DFT results

Within B2GP-PLYP-D3(BJ)//ωB97X-D3(BJ), the gas-phase dissociative electron attachment e⁻ + AsH(OMe) → As(OMe) + H⁻ (remark: not checked against measurements) is found to have a thermochemical onset at 0 K of 2.25 eV. Within B2GP-PLYP-D3(BJ)//ωB97X-D3(BJ), the gas-phase dissociative electron attachment e⁻ + GaMe2(vinyl) → GaMe2⁻ + C2H3 (remark: not checked against measurements) is found to have a thermochemical onset at 0 K of 2.70 eV. Within B2GP-PLYP-D3(BJ)//ωB97X-D3(BJ), the gas-phase dissociative electron attachment e⁻ + isoprene → CH2CHC(CH2)2⁻ + H (parent molecule: 2-methyl-1,3-butadiene) (remark: not checked against measurements) is found to have a thermochemical onset at 0 K of 3.12 eV. Within ωB97M-V//ωB97X-D3(BJ), the gas-phase dissociative electron attachment e⁻ + CH2tBu → Me2C=CH2 + CH3⁻ (parent molecule: neopentyl radical) (remark: not checked against measurements) is found to have a thermochemical onset at 0 K of 0.78 eV. the gas-phase dissociative electron attachment e⁻ + acnac → CH3NCCHC(O)CH3 + CH3⁻ (parent molecule: the neutral radical of the 4-methylamino-3-penten-2-onato ligand) was studied in r2SCAN-D4//ωB97X-D3(BJ) (remark: not checked against measurements), where its thermochemical onset at 0 K equals 1.65 eV. Within r2SCAN-D4//ωB97X-D3(BJ), the gas-phase DEA reaction MoO(NH2) + e⁻ → Mo(NH2) + O⁻ (remark: not checked against measurements; a structure keeps a stray imaginary mode) is found to have a thermochemical onset at 0 K of 5.14 eV. Within r2SCAN-D4//ωB97X-D3(BJ), the gas-phase DEA reaction CrOBr2 + e⁻ → CrOBr + Br⁻ (remark: not checked against measurements) is found to have a thermochemical onset at 0 K of -0.06 eV. Within r2SCAN-D4//ωB97X-D3(BJ), dissociative ionization of gaseous SiF2(NiPr2) into SiF(NiPr2) + F⁺ + 2 e⁻ by electron impact (remark: not checked against measurements) is found to have a thermochemical onset at 0 K of 22.28 eV. Within r2SCAN-D4//ωB97X-D3(BJ), the EI fragmentation MoCl(NH2) + e⁻ → [NH2]⁺ + MoCl + 2e⁻ (gas phase) (remark: not checked against measurements) is found to have a thermochemical onset at 0 K of 14.37 eV. electron-impact cracking of BCl2(OH2) gas to BCl(OH2)⁺ + Cl + 2e⁻ was studied in PBE0-D3(BJ)//ωB97X-D3(BJ) (remark: not checked against measurements), where its thermochemical onset at 0 K equals 11.05 eV. Within r2SCAN-D4//ωB97X-D3(BJ), the gas-phase ion-pair formation e⁻ + W(NtBu)2(NMe2) → W(NtBu)(NMe2)⁻ + NtBu⁺ (rearranged) + e⁻ (remark: not checked against measurements; a ground state's spin is unsure) is found to have a thermochemical onset at 0 K of 10.84 eV. the gas-phase dissociative ionization e⁻ + IrMe → Ir + CH3⁺ + 2 e⁻ was studied in ωB97M-V//ωB97X-D3(BJ) (remark: not checked against measurements), where its thermochemical onset at 0 K equals 12.58 eV. the gas-phase dissociative electron attachment e⁻ + Ni(CO)2(CNMe) → Ni(CO)2 + CNMe⁻ (as loosely held pieces) (CNMe: methyl isocyanide) was studied in PBE0-D3(BJ)//ωB97X-D3(BJ) (remark: not checked against measurements), where its thermochemical onset at 0 K equals 1.92 eV. Within PBE0-D3(BJ)//ωB97X-D3(BJ), the gas-phase dissociative ionization e⁻ + ZnMe(NMe2) → Zn(NMe2) + CH3⁺ + 2 e⁻ (remark: not checked against measurements) is found to have a thermochemical onset at 0 K of 13.13 eV. Within CCSD(T)//ωB97X-D3(BJ), the gas-phase dissociative ionization e⁻ + In(MeCp) → In + MeCp⁺ + 2 e⁻ (remark: not checked against measurements; a ground state's spin is unsure) is found to have a thermochemical onset at 0 K of 11.23 eV. the gas-phase ion-pair formation e⁻ + MoO2(NEtMe) → MoO2⁻ + NEtMe⁺ (rearranged) + e⁻ was studied in PBE0-D3(BJ)//ωB97X-D3(BJ) (remark: not checked against measurements), where its thermochemical onset at 0 K equals 7.02 eV. the gas-phase dissociative electron attachment e⁻ + SiH2(NCMe) → SiH2⁻ + MeCN (NCMe: acetonitrile) was studied in B2GP-PLYP-D3(BJ)//ωB97X-D3(BJ) (remark: not checked against measurements), where its thermochemical onset at 0 K equals -0.12 eV. the gas-phase dissociative electron attachment e⁻ + VO(OMe) → V(OMe)⁻ + O was studied in B2GP-PLYP-D3(BJ)//ωB97X-D3(BJ) (remark: not checked against measurements), where its thermochemical onset at 0 K equals 6.02 eV. the gas-phase dissociative ionization e⁻ + AlF3(OMe2) → AlF2(OMe2) + F⁺ + 2 e⁻ was studied in r2SCAN-D4//ωB97X-D3(BJ) (remark: not checked against measurements), where its thermochemical onset at 0 K equals 24.51 eV. the gas-phase dissociative ionization e⁻ + MoCpCl(CO) → MoCl(CO)⁺ + Cp + 2 e⁻ was studied in PBE0-D3(BJ)//ωB97X-D3(BJ) (remark: not checked against measurements), where its thermochemical onset at 0 K equals 11.80 eV. the gas-phase dissociative electron attachment e⁻ + RuCpCl(CO) → RuCp(CO) + Cl⁻ was studied in B2GP-PLYP-D3(BJ)//ωB97X-D3(BJ) (remark: not checked against measurements), where its thermochemical onset at 0 K equals 0.66 eV. Within CCSD(T)//ωB97X-D3(BJ), H atom elimination from MgH(NH2) upon gas-phase electron capture to leave the Mg(NH2)⁻ anion (remark: not checked against measurements) is found to have a thermochemical onset at 0 K of 1.90 eV. the gas-phase dissociative electron attachment e⁻ + BBr3(CO) → BBr2(CO)⁻ + Br was studied in PBE0-D3(BJ)//ωB97X-D3(BJ) (remark: not checked against measurements), where its thermochemical onset at 0 K equals 0.96 eV. the gas-phase dissociative ionization e⁻ + NHtBu → NtBu⁺ (rearranged) + H + 2 e⁻ (parent molecule: tert-butylaminyl radical) was studied in PBE0-D3(BJ)//ωB97X-D3(BJ) (remark: not checked against measurements), where its thermochemical onset at 0 K equals 9.48 eV.